Computed values

At the AM05 level, Ru5IrNi3 (P31m, No. 157) shows a near-Fermi-level density of states (DOS, window half-width ≈ 0.2 eV) of 1.380 states/eV per atom. According to DFT-r2SCAN, CaSc3 (P-6m2, No. 187) has a near-Fermi-level density of states (DOS, window half-width ≈ 0.2 eV) of 1.697 states/eV per atom, an average Fermi velocity of 1.266 10⁵ m/s, a directionally averaged bare plasma frequency of 2.020 eV, an intraband plasma energy for polarisation parallel to the basal plane of 2.228 eV, an intraband plasma energy for polarisation parallel to the c axis of 1.522 eV and a product of resistivity and electron mean free path, averaged over directions of 25.17 10⁻¹⁶ Ω m². According to DFT-HSE06, CoNi2 (I4/mmm) has a near-Fermi-level density of states (DOS, window half-width ≈ 0.2 eV) of 0.303 states/eV per atom, a spin polarization near E_F of -37.31 % and a maximum local spin moment of 2.067 μ_B. According to r2SCAN-L, CaMoB4 (P6/mmm, No. 191) has a near-Fermi-level density of states (DOS, window half-width ≈ 0.2 eV) of 0.211 states/eV per atom. According to revTPSS, BaSb2O6 (P4/mmm) (+2% biaxial strain in the (001) plane) has a near-Fermi-level density of states (DOS, window half-width ≈ 0.2 eV) of 0.241 states/eV per atom. At the optB88-vdW level, MgLaGa2 (P4/mmm, No. 123) shows a near-Fermi-level density of states (DOS, window half-width ≈ 0.2 eV) of 0.505 states/eV per atom. At the DFT-r2SCAN level, Mg2Hf2AsP3 (Pm, No. 6) (at 1.5 GPa) shows a near-Fermi-level density of states (DOS, window half-width ≈ 0.2 eV) of 0.133 states/eV per atom. At the DFT-r2SCAN level, BaAuO2 (P6_3/mmc, No. 194) (under +1.12% shear between [0001] and [11-20]) shows a near-Fermi-level density of states (DOS, window half-width ≈ 0.2 eV) of 1.555 states/eV per atom, an E_strain of 0.050 meV per atom and a τ of 0.059 GPa. According to optB88-vdW, Ta3Nb2W (Cmmm, No. 65) has a near-Fermi-level density of states (DOS, window half-width ≈ 0.2 eV) of 1.209 states/eV per atom. According to vdW-DF-cx, SrLaAg2Si2 (P-3m1, No. 164) has a near-Fermi-level density of states (DOS, window half-width ≈ 0.2 eV) of 0.702 states/eV per atom. At the TM level, NbPd2 (Immm, No. 71) (at 2 GPa) shows a near-Fermi-level density of states (DOS, window half-width ≈ 0.2 eV) of 0.611 states/eV per atom and an average Fermi velocity of 5.551 10⁵ m/s. According to DFT-r2SCAN, Ta2CrMn (P4/mmm, No. 123) has a near-Fermi-level density of states (DOS, window half-width ≈ 0.2 eV) of 0.737 states/eV per atom and an average Fermi velocity of 3.905 10⁵ m/s. At the TPSS level, 2H-Ag (ε_biax = -2% in the (11-20) plane) shows a near-Fermi-level density of states (DOS, window half-width ≈ 0.2 eV) of 0.277 states/eV per atom and an average Fermi velocity of 13.54 10⁵ m/s. At the r2SCAN+D3(BJ)-ATM level, Ta2V5 (I4/mmm, No. 139) shows a near-Fermi-level density of states (DOS, window half-width ≈ 0.2 eV) of 1.460 states/eV per atom. At the DFT-PBEsol level, CsNaMoCl6 (P312, No. 149) shows a near-Fermi-level density of states (DOS, window half-width ≈ 0.2 eV) of 0.815 states/eV per atom, a spin polarization near E_F of 100 % and a maximum local spin moment of 1.427 μ_B. At the PBEsol+D3(BJ) level, SrPbP (P4/nmm, No. 129) (at 3 GPa) shows a near-Fermi-level density of states (DOS, window half-width ≈ 0.2 eV) of 0.253 states/eV per atom.